optB88-vdW//rev-vdW-DF2 gives OH on Ir(211) in the presence of preadsorbed Cp (1.6 × 10¹⁴ cm⁻²) (supercell area of 1.82 nm²) (remark: the same calculation in rev-vdW-DF2 missed its lab check on clean surfaces; the clean surface's cell may differ in width) a ΔΔE_ads vs. clean surface (positive = weaker binding) of 0.11 eV.

r²SCAN+rVV10//rev-vdW-DF2 predicts that SiH2CH3/C54-TiSi2(111) (Si termination, C6H6 precoverage 1.7 nm⁻²) (supercell area of 1.82 nm²) (remark: the same calculation in rev-vdW-DF2 missed its lab check on clean surfaces; the clean surface's cell may differ in width) has a ΔΔE_ads vs. clean surface (positive = weaker binding) of -0.02 eV.

optB88-vdW//rev-vdW-DF2 predicts that Ru(Me-amd)2(CO)2 adsorbed on Ru(0001) precovered with 15.7 Zn per nm² (1.59 nm² cell, Me-amd: N,N'-dimethylacetamidinate) (remark: the same calculation in rev-vdW-DF2 missed its lab check on clean surfaces; the clean surface was searched harder than the layer; it binds differently on the clean surface) has a ΔΔE_ads vs. clean surface (positive = weaker binding) of 3.82 eV.

r²SCAN+rVV10//rev-vdW-DF2 gives TiBr4 adsorbed on Al-terminated γ-TiAl(110) precovered with 3.7 CH3CH(CH2)CH3 per nm² (supercell area of 1.37 nm²) (remark: the same calculation in rev-vdW-DF2 missed its lab check on clean surfaces; the surface itself rearranges; the energy of spin polarization is rev-vdW-DF2's; the program warned about an electronic state; an adsorbed state may be short-lived; may include a further rebuilding of the surface; the slab's lower magnetic state isn't used; it binds differently on the clean surface) a ΔΔE_ads vs. clean surface (positive = weaker binding) of 2.13 eV.

r²SCAN+rVV10//rev-vdW-DF2 predicts that HCO on Mo(321) in the presence of preadsorbed Cp (2.4 × 10¹⁴ cm⁻²) (supercell area of 1.67 nm²) (remark: the same calculation in rev-vdW-DF2 missed its lab check on clean surfaces; the layer rearranges into a lower form than its reference; the clean surface's cell may differ in width) has a ΔΔE_ads vs. clean surface (positive = weaker binding) of 0.15 eV.

RPBE//rev-vdW-DF2 gives CH3 adsorbed on Al/Sc-terminated Al3Sc(111) precovered with 2.5 (MeCp) per nm² (supercell area of 2.03 nm²) (remark: the same calculation in rev-vdW-DF2 missed its lab check on clean surfaces; the surface itself rearranges; may include a further rebuilding of the surface; the clean surface's cell may differ in width) a ΔΔE_ads vs. clean surface (positive = weaker binding) of 0.45 eV.

RPBE//rev-vdW-DF2 gives SiH3SiHSiH3 adsorbed on the Si-terminated TaSi2(10-12) surface pre-covered by 15.7 F nm⁻² (supercell area of 1.53 nm²) (remark: the same calculation in rev-vdW-DF2 missed its lab check on clean surfaces; the surface itself rearranges; the layer rearranges into a lower form than its reference; an adsorbate has partly split; an adsorbed state may be short-lived; the search may have missed a lower arrangement of the layer; may include a further rebuilding of the surface) a ΔΔE_ads vs. clean surface (positive = weaker binding) of 1.07 eV.

RPBE//rev-vdW-DF2 predicts that Al(CH3)2 adsorbed on the Al-terminated Al3Ta(110) surface pre-covered by 17.2 F nm⁻² (supercell area of 1.4 nm²) (remark: the same calculation in rev-vdW-DF2 missed its lab check on clean surfaces; the surface itself rearranges; the layer rearranges into a lower form than its reference; may include a further rebuilding of the surface; the layer is metastable; it binds differently on the clean surface) has a ΔΔE_ads vs. clean surface (positive = weaker binding) of -0.58 eV.

RPBE//rev-vdW-DF2 gives Al(C2H5)3 adsorbed on Al-terminated RuAl(100) precovered with 1.9 chd per nm² (1.61 nm² cell, chd: 1,3-cyclohexadiene) (remark: the same calculation in rev-vdW-DF2 missed its lab check on clean surfaces; the clean surface's cell may differ in width) a ΔΔE_ads vs. clean surface (positive = weaker binding) of 0.59 eV.

RPBE//rev-vdW-DF2 gives AlI3 adsorbed on the Al-terminated Al3Ti(110) surface pre-covered by 10.0 Cl nm⁻² (supercell area of 1.4 nm²) (remark: the same calculation in rev-vdW-DF2 missed its lab check on clean surfaces; the surface itself rearranges; an adsorbed state may be short-lived; it may split as it lands; the layer has a lower arrangement that the search missed; may include a further rebuilding of the surface; it binds differently on the clean surface) a ΔΔE_ads vs. clean surface (positive = weaker binding) of 1.57 eV.

optB88-vdW//rev-vdW-DF2 predicts that BH3 adsorbed on Rh(111) precovered with 2.5 Me-amd per nm² (1.57 nm² cell, Me-amd: N,N'-dimethylacetamidinate) (remark: the same calculation in rev-vdW-DF2 missed its lab check on clean surfaces; the clean surface's cell may differ in width) has a ΔΔE_ads vs. clean surface (positive = weaker binding) of -0.02 eV.

r²SCAN+rVV10//rev-vdW-DF2 predicts that MoO2Cl2 on Si-terminated Mo3Si(110) with a preadsorbed N(CH3)2 density of 3.7 × 10¹⁴ cm⁻² (supercell area of 1.35 nm²) (remark: the same calculation in rev-vdW-DF2 missed its lab check on clean surfaces; the layer rearranges into a higher form than its reference, and a lower one may exist; it may split as it lands; the search may have missed a lower arrangement of the layer) has a ΔΔE_ads vs. clean surface (positive = weaker binding) of 0.13 eV.

rev-vdW-DF2 gives SiH2I2 on Ni/Si-terminated NiSi(111) with preadsorbed acac (1.9 nm⁻²) (1.54 nm² cell, acac: acetylacetonate) (remark: this method missed its lab check on clean surfaces; an adsorbed state may be short-lived; the clean surface's cell may differ in width; it binds differently on the clean surface) a ΔΔE_ads vs. clean surface (positive = weaker binding) of 0.04 eV.

optB88-vdW//rev-vdW-DF2 predicts that SiCl4 on Co/Si-terminated CoSi(100) in the presence of preadsorbed chlorine (6.8 × 10¹⁴ atoms/cm²) (supercell area of 1.17 nm²) (remark: the same calculation in rev-vdW-DF2 missed its lab check on clean surfaces; it binds differently on the clean surface) has a ΔΔE_ads vs. clean surface (positive = weaker binding) of 0.20 eV.

r²SCAN+rVV10//rev-vdW-DF2 predicts that Co(CO)4 on Al/Co-terminated CoAl(110) in the presence of preadsorbed hydrogen (4.4 × 10¹⁴ atoms/cm²) (supercell area of 0.91 nm²) (remark: the same calculation in rev-vdW-DF2 missed its lab check on clean surfaces; it may split as it lands; an adsorbed state may be short-lived; the slab's lower magnetic state isn't used) has a ΔΔE_ads vs. clean surface (positive = weaker binding) of 0.16 eV.

RPBE//rev-vdW-DF2 gives atomic H adsorbed on Si-terminated CoSi2(111) precovered with 1.3 iPr-amd per nm² (1.49 nm² cell, iPr-amd: N,N'-diisopropylacetamidinate) (remark: the same calculation in rev-vdW-DF2 missed its lab check on clean surfaces; the clean surface's cell may differ in width) a ΔΔE_ads vs. clean surface (positive = weaker binding) of 0.03 eV.

RPBE//rev-vdW-DF2 predicts that atomic H adsorbed on Si-terminated tetragonal MoSi2(112) precovered with 7.3 H per nm² (supercell area of 1.65 nm²) (remark: the same calculation in rev-vdW-DF2 missed its lab check on clean surfaces; the clean surface's cell may differ in width) has a ΔΔE_ads vs. clean surface (positive = weaker binding) of 0.31 eV.

optB88-vdW//rev-vdW-DF2 gives SiH2I on Si-terminated NbSi2(10-12) with a preadsorbed N(CH3)2 density of 3.9 × 10¹⁴ cm⁻² (supercell area of 1.53 nm²) (remark: the same calculation in rev-vdW-DF2 missed its lab check on clean surfaces; the layer rearranges into a higher form than its reference, and a lower one may exist; a bond is so stretched that an adsorbate may be little more than its pieces) a ΔΔE_ads vs. clean surface (positive = weaker binding) of 0.62 eV.

r²SCAN+rVV10//rev-vdW-DF2 gives Ni(CO)4 on nickel-terminated δ-Ni2Si(100) (axes b < a < c) with a pre-existing CH3 coverage of 5.7 per nm² (supercell area of 1.05 nm²) (remark: the same calculation in rev-vdW-DF2 missed its lab check on clean surfaces; the layer rearranges into a higher form than its reference, and a lower one may exist; it may split as it lands; an adsorbed state may be short-lived) a ΔΔE_ads vs. clean surface (positive = weaker binding) of 0.66 eV.